First-principles data

* SnSi5Ge6 in Pmm2, #25, neutral Sn_Ge defect (site 4 of 4), 24-atom cell, from the pure elements: PBEsol formation energy 0.40 eV
* Ca2Pt3O8 in R-3m, #166, neutral Vac_Ca defect, 26-atom cell, from the pure elements: PBE formation energy 7.57 eV
* Sc3InN4 in Pmmm, neutral N vacancy (site 1 of 3), 32-atom cell, from the pure elements: r²SCAN formation energy 4.50 eV
* HfMoAs2 in Imm2, #44, neutral O_i defect, 36-atom cell, from the pure elements: PBEsol formation energy -2.27 eV
* Sc2GaAlN4 in R3m, #160, neutral Vac_N defect (next to 6 Sc), 32-atom cell, from the pure elements: LDA (remark: doubtful: it includes the strain energy of another functional's geometry) formation energy 4.84 eV
* CuPt-ordered InGaAs2 in R3m, neutral In-on-Ga antisite, 28-atom cell, from the pure elements: LDA (remark: doubtful: it includes the strain energy of another functional's geometry) formation energy 0.05 eV
* GaAlP2 in P3m1, neutral Ga vacancy, 36-atom cell, from the pure elements: r2SCAN+D3(BJ) (remark: doubtful: it includes the strain energy of another functional's geometry) formation energy 4.90 eV
* 1T-platinum diselenide in P-3m1, #164, neutral Vac_Se defect, 27-atom cell, Se-rich: PET-MAD-S 1.6 (machine-learned potential) (remark: doubtful: it includes the strain energy of another functional's geometry) formation energy 2.04 eV
* MgZnF4 in Cmmm, #65, neutral Vac_Mg defect, under -2% of biaxial strain in the (001) plane ({001} on the underlying tetragonal axes), 24-atom cell, from the pure elements: PBE formation energy 11.73 eV
* GeBiSbS4 in R3m, #160, neutral Vac_Ge defect, 28-atom cell, from the pure elements: rev-vdW-DF2 formation energy 1.06 eV
* Al2PSb in P-4m2, neutral Sb-on-P antisite, 32-atom cell, from the pure elements: PET-OMat-S (machine-learned potential) formation energy 0.78 eV
* Hf2Mo2C3 in R3m, neutral C vacancy (site 1 of 3), 28-atom cell, from the pure elements: PBEsol formation energy 2.01 eV
* lithium borocarbide in P6_3/mmc, #194, neutral Vac_B defect, 54-atom cell, from the pure elements: MACE-MPA-0 (machine-learned potential) formation energy 4.40 eV
* Si2COS in Cc, #9, neutral Vac_C defect, 30-atom cell, from the pure elements: PBE (remark: doubtful: it includes the strain energy of another functional's geometry) formation energy 1.66 eV
* sodium yttrium sulfide in R-3m, #166, neutral Cu_i defect, 28-atom cell, from the pure elements: PBEsol formation energy 1.84 eV
* Sn2GeSiO8 in C2, neutral Ge interstitial, 24-atom cell, from the pure elements: PBEsol formation energy 0.73 eV